At the DFT-PBEsol level, a Ni$_\text{Ag}$ center in CuAl2-type AgIn$_2$ (1 out of 8) shows a density of states N(E) averaged over approximately E$_F$ ± 0.4 eV of 0.388 states/eV per atom.
According to DFT-PBEsol, a Sb$_\text{Te}$ center (site 3 of 3) in HfSnS$_2$Te$_2$ (Cm) (1 out of 12) (remark: doubtful: this method may have relaxed the cell to another structure than the given one) has a density of states N(E) averaged over approximately E$_F$ ± 0.4 eV of 0.305 states/eV per atom.
According to DFT-r2SCAN, Ni substituting for V in VCo3 (Pm-3m) (1 in 8) (remark: doubtful) has a density of states N(E) averaged over approximately E$_F$ ± 0.4 eV of 0.788 states/eV per atom, a spin polarization near E$_F$ of -83.90 %, a net magnetic moment of the simulation cell (spin only) of 19.1 μ_B and a highest spin magnetic moment among all atomic sites of 1.409 μ_B.
At the r2SCAN+rVV10 level, a Fe$_\text{Mn}$ center in Ge$_2$MnTe$_4$ (R$\bar{3}$m) (1 out of 4) shows a density of states N(E) averaged over approximately E$_F$ ± 0.4 eV of 0.396 states/eV per atom, a spin polarization near E$_F$ of 39.77 %, a net magnetic moment of the simulation cell (spin only) of 13.95 μ_B and a highest spin magnetic moment among all atomic sites of 4.015 μ_B.
According to DFT-PBEsol, Mo4Co3 (Cmmm) has a density of states N(E) averaged over approximately E$_F$ ± 0.4 eV of 1.093 states/eV per atom.
According to DFT-PBEsol, a neutral Ag$_\text{Sn}$ center (next to 2 Ag and 5 Au) in Au$_7$AgIn$_6$Sn$_2$ (Pmm2) (32 atoms/cell) has a density of states N(E) averaged over approximately E$_F$ ± 0.4 eV of 0.319 states/eV per atom.
At the N12 level, a neutral Ni$_\text{Sb}$ center (4-fold site) in Sr$_2$Ni$_4$SnSb$_3$ (P$\bar{4}$m2) (30 atoms/cell) shows a density of states N(E) averaged over approximately E$_F$ ± 0.4 eV of 0.679 states/eV per atom.
At the DFT-PBEsol level, a neutral V$_\text{Zr}$ center (3-fold site) in Zr$_4$C$_3$P (R$\bar{3}$m) (32 atoms/cell) shows a density of states N(E) averaged over approximately E$_F$ ± 0.4 eV of 0.281 states/eV per atom.
At the SOGGA11 level, Sr$_2$CaPd$_3$Sb$_4$ (P$\bar{4}$m2) shows a density of states N(E) averaged over approximately E$_F$ ± 0.4 eV of 0.415 states/eV per atom.
At the HSE12s level, Ba$_3$MgY$_3$Se$_8$ (R$\bar{3}$m) shows a density of states N(E) averaged over approximately E$_F$ ± 0.4 eV of 0.201 states/eV per atom.
At the DFT-PBEsol level, a Sn$_\text{Mg}$ center in hcp Mg (P6$_3$/mmc) (1 out of 36) shows a density of states N(E) averaged over approximately E$_F$ ± 0.4 eV of 0.383 states/eV per atom.
According to DFT-r2SCAN, a neutral Au$_\text{Cu}$ center (next to 2 Au, 6 Cu and 4 Ga) in AuCu$_5$Ga$_2$ (I4/mmm) (32 atoms/cell) has a density of states N(E) averaged over approximately E$_F$ ± 0.4 eV of 0.285 states/eV per atom.
At the rev-vdW-DF2 level, Nb$_6$ON$_5$ (I4/mmm) shows a density of states N(E) averaged over approximately E$_F$ ± 0.4 eV of 0.578 states/eV per atom.
According to DFT-HSE06, a Cd$_\text{In}$ center (site 4 of 4) in In$_4$Ga$_2$N$_3$As$_3$ (P3m1) (1 out of 16) has a density of states N(E) averaged over approximately E$_F$ ± 0.4 eV of 0.101 states/eV per atom.
According to DFT-HSE06, a neutral W$_\text{Mo}$ center in TaW$_5$Mo$_2$ (I4/mmm) (32 atoms/cell) has a density of states N(E) averaged over approximately E$_F$ ± 0.4 eV of 0.326 states/eV per atom.
According to DFT-HSE06, Ag$_2$V$_3$S$_6$Se (P31m) has a density of states N(E) averaged over approximately E$_F$ ± 0.4 eV of 0.376 states/eV per atom.